Sr6Bi2ON [Fm-3m] by r2SCAN+rVV10 → imaginary part of the dielectric constant due to interband transitions at 0.5 eV 20, imaginary part of the dielectric constant due to interband transitions at 0.75 eV 3.5, imaginary part of the dielectric constant due to interband transitions at 1 eV 2.3, imaginary part of the dielectric constant due to interband transitions at 1.25 eV 3.8, imaginary part of the dielectric constant due to interband transitions at 1.5 eV 2.5, imaginary part of the dielectric constant due to interband transitions at 2 eV 0.31
orthorhombic HfPd3In2 [Cmmm, orthorhombic] by r2SCAN meta-GGA → imaginary part of the dielectric constant due to interband transitions at 3 eV 11, imaginary part of the dielectric constant due to interband transitions at 5 eV 9.0
Mg2AuAl [P63/mmc] by r2SCAN meta-GGA → imaginary part of the dielectric constant due to interband transitions at 3 eV 21, imaginary part of the dielectric constant due to interband transitions at 5 eV 3.9
tetragonal La2AsS [P4/mmm, tetragonal] by r2SCAN+rVV10 → imaginary part of the dielectric constant due to interband transitions at 0.5 eV 8.7, imaginary part of the dielectric constant due to interband transitions at 0.75 eV 3.1, imaginary part of the dielectric constant due to interband transitions at 1 eV 1.1, imaginary part of the dielectric constant due to interband transitions at 1.25 eV 0.70, imaginary part of the dielectric constant due to interband transitions at 1.5 eV 0.91, imaginary part of the dielectric constant due to interband transitions at 2 eV 3.1
orthorhombic MgZnAl14 [Amm2, orthorhombic] by r2SCAN meta-GGA → imaginary part of the dielectric constant due to interband transitions at 3 eV 4.4, imaginary part of the dielectric constant due to interband transitions at 5 eV 1.0
Ti3CrIn2C2 [P3m1] by r2SCAN meta-GGA → imaginary part of the dielectric constant due to interband transitions at 0.5 eV 27, imaginary part of the dielectric constant due to interband transitions at 0.75 eV 28, imaginary part of the dielectric constant due to interband transitions at 1 eV 29, imaginary part of the dielectric constant due to interband transitions at 1.25 eV 22, imaginary part of the dielectric constant due to interband transitions at 1.5 eV 24, imaginary part of the dielectric constant due to interband transitions at 2 eV 22
KV3Sb5 [P6/mmm] by r2SCAN+rVV10 → imaginary part of the dielectric constant due to interband transitions at 3 eV 12, imaginary part of the dielectric constant due to interband transitions at 5 eV 10
hexagonal YHfPt4Ga2 [P-6m2, hexagonal] by r2SCAN meta-GGA → imaginary part of the dielectric constant due to interband transitions at 0.5 eV 81, imaginary part of the dielectric constant due to interband transitions at 0.75 eV 39, imaginary part of the dielectric constant due to interband transitions at 1 eV 20, imaginary part of the dielectric constant due to interband transitions at 1.25 eV 18, imaginary part of the dielectric constant due to interband transitions at 1.5 eV 16, imaginary part of the dielectric constant due to interband transitions at 2 eV 14